Computed values

dielectric-dependent r2SCAN hybrid on r2SCAN geometries gives the perfect a/2⟨110⟩ edge dislocation with a ⟨110⟩ line on {001} in AsGa in F-43m (Burgers vector 1/2⟨110⟩, line along ⟨110⟩, glide plane (001), core structure: 5/7 ring, dipole array with cores 20 Å apart) (remark: not checked against measurements; the crystal between the cell's cores is strongly sheared) an E_core + E_el per unit length, mean of As and Ga cores of 1.081 eV/Å.